Q: What does r2SCAN+rVV10 give for rubidium magnesium bromide (Rb2Mg3Br8) (C2/m, #12)?
A: The mh* (∥ b) is 1.9 m_e, the hole band mass in a direction inclined at 2° to [001] is 5.9 m_e and the hole effective mass at 2° from the normal to the bc plane is 16 m_e.

Task: estimate the r2SCAN+rVV10 result for potassium calcium cadmium bromide (KCaCdBr5) (C2/c, #15).
Answer: effective mass of holes at 20° to the ab-plane normal 1.2 m_e, mh* (∥ b) 4.2 m_e and hole band mass in a direction inclined at 20° to [100] 9.7 m_e

Q: What does r2SCAN+U+rVV10 give for BiCrO4 (P21/c)?
A: The effective mass of holes at 17° to the ab-plane normal is 0.95 m_e, the mh* (∥ b) is 3.3 m_e and the hole band mass in a direction inclined at 17° to [100] is 9.1 m_e.

Task: estimate the r2SCAN+U result for Ba2NbVO6 (I4/mmm).
Answer: ab-plane hole mass 6.0 m_e and effective mass of holes in the c direction 6.2 m_e

Q: What does DFT-r2SCAN give for Ba2HfOS3 (Immm)?
A: The mh* (∥ a) is 0.43 m_e, the mh* (∥ b) is 1.2 m_e and the effective mass of holes in the c direction is 2.5 m_e.

Task: estimate the r2SCAN+rVV10 result for ordered KBr0.625Cl0.375 (R-3m, #166).
Answer: ab-plane hole mass 3.6 m_e and effective mass of holes in the c direction 12 m_e

Q: What does DFT-r2SCAN give for Sm6WO12 (R-3)?
A: The ab-plane hole mass is 2.6 m_e and the effective mass of holes in the c direction is 9.1 m_e.

Q: What does r2SCAN+rVV10 give for cesium bismuth beryllium bromide (CsBiBe2Br8) (R-3, #148)?
A: The ab-plane hole mass is 6.5 m_e and the effective mass of holes in the c direction is 4.5 m_e.

Q: What does r2SCAN+rVV10 give for ordered Cs0.5Rb0.5Br (P4/mmm, #123)?
A: The ab-plane hole mass is 2.0 m_e and the effective mass of holes in the c direction is 3.0 m_e.

Task: estimate the r2SCAN+rVV10 result for cesium calcium neodymium bromide (CsCaNdBr6) (P-31c, #163).
Answer: ab-plane hole mass 6.5 m_e and effective mass of holes in the c direction 2.9 m_e

Task: estimate the r2SCAN+U result for NiZrTeO6 (P-31c).
Answer: ab-plane hole mass 7.1 m_e and effective mass of holes in the c direction 1.6 m_e

Task: estimate the r2SCAN+rVV10 result for C10H4I2 (P21/c, #14).
Answer: mh* (∥ b) 3.6 m_e, hole band mass in a direction inclined at 2° to [001] 5.2 m_e and hole effective mass at 2° from the normal to the bc plane 21 m_e

Task: estimate the DFT-r2SCAN result for ordered Cs1.5Na0.5HgF4 (P-3m1, #164).
Answer: ab-plane hole mass 8.0 m_e and effective mass of holes in the c direction 30 m_e

Task: estimate the r2SCAN+U result for magnesium iron chromium oxide (Mg3FeCr8O16) (P1, #1).
Answer: mh* (∥ a) 11 m_e

Task: estimate the r2SCAN+rVV10 result for francium gadolinium sulfide (FrGdS4) (P4/nbm, #125).
Answer: ab-plane hole mass 0.38 m_e

Q: What does DFT-r2SCAN give for strontium erbium fluoride (SrErF5) (C2/c, #15)?
A: The hole band mass in a direction inclined at 21° to [100] is 2.2 m_e, the hole mass mh at 14 degrees from [101] is 5.4 m_e and the mh* (∥ b) is 10 m_e.

Task: estimate the r2SCAN+rVV10 result for rubidium sodium lanthanum chloride (RbNa2LaCl6) (R3, #146).
Answer: ab-plane hole mass 7.3 m_e and effective mass of holes in the c direction 28 m_e

Task: estimate the r2SCAN+U result for potassium manganese chromium oxide (KMnCr2O8) (P-1, #2).
Answer: hole mass mh at 6 degrees from [1−10] 3.1 m_e, effective mass of holes at 6° to the ab-plane normal 10 m_e and hole mass mh at 9 degrees from [110] 23 m_e

Q: What does DFT-r2SCAN give for sodium rhodium titanium oxide (Na2Rh2TiO6) (C2/m, #12)?
A: The mh* (∥ b) is 3.2 m_e, the hole band mass in a direction inclined at 8° to [100] is 3.4 m_e and the effective mass of holes at 8° to the ab-plane normal is 15 m_e.

Q: What does DFT-r2SCAN give for AgF3 (P6122)?
A: The ab-plane hole mass is 4.5 m_e and the effective mass of holes in the c direction is 0.80 m_e.

Q: What does r2SCAN+rVV10 give for Cs2PaOI5 (I4mm, #107)?
A: The ab-plane hole mass is 1.4 m_e and the effective mass of holes in the c direction is 0.82 m_e.

Q: What does r2SCAN+U give for magnesium iron oxide (Mg3Fe2O5) (P-1, #2)?
A: The hole effective mass along [10−1] is 4.8 m_e.

Q: What does DFT-r2SCAN give for RbBaScSi3O9 (P21/c)?
A: The hole band mass in a direction inclined at 7° to [100] is 7.7 m_e, the effective mass of holes at 7° to the ab-plane normal is 16 m_e and the mh* (∥ b) is 25 m_e.

Q: What does DFT-r2SCAN give for lithium thallium molybdenum oxide (LiTlMoO4) (Cm, #8)?
A: The mh* (∥ b) is 1.4 m_e, the effective mass of holes at 8° to the ab-plane normal is 1.8 m_e and the hole band mass in a direction inclined at 8° to [100] is 5.7 m_e.

Task: estimate the r2SCAN+rVV10 result for chromium titanium oxide (Cr2TiO8) (C2/c, #15).
Answer: mh* (∥ b) 11 m_e, hole band mass in a direction inclined at 6° to [001] 12 m_e and hole effective mass at 6° from the normal to the bc plane 22 m_e

Task: estimate the r2SCAN+rVV10 result for C18H16ClN3O2 (P-1, #2).
Answer: hole band mass in a direction inclined at 5° to [001] 2.5 m_e and hole band mass in a direction inclined at 6° to [100] 13 m_e

Task: estimate the DFT-r2SCAN result for potassium aluminum germanide (K5AlGe8) (R-3m, #166).
Answer: ab-plane hole mass 0.66 m_e and effective mass of holes in the c direction 2.0 m_e

Q: What does DFT-r2SCAN give for Ba8Zr3Sb4O24 (I4/mmm, #139)?
A: The ab-plane hole mass is 2.0 m_e and the effective mass of holes in the c direction is 34 m_e.

Task: estimate the r2SCAN+rVV10 result for potassium copper magnesium selenide (KCuMgSe2) (P2/c, #13).
Answer: hole band mass in a direction inclined at 2° to [001] 0.90 m_e, mh* (∥ b) 1.9 m_e and hole effective mass at 2° from the normal to the bc plane 6.1 m_e

Q: What does r2SCAN+rVV10 give for thallium mercury chloride (Tl4HgCl4) (I4/m, #87)?
A: The ab-plane hole mass is 0.52 m_e and the effective mass of holes in the c direction is 0.47 m_e.

Task: estimate the DFT-r2SCAN result for Na2Mg5(PO4)4 (P-1, #2).
Answer: hole mass mh at 3° off the b-axis 2.8 m_e and hole effective mass at 5° from the normal to the bc plane 29 m_e

Task: estimate the r2SCAN+rVV10 result for SrTe3S6 (Cmc21).
Answer: mh* (∥ a) 0.43 m_e, effective mass of holes in the c direction 0.66 m_e and mh* (∥ b) 2.9 m_e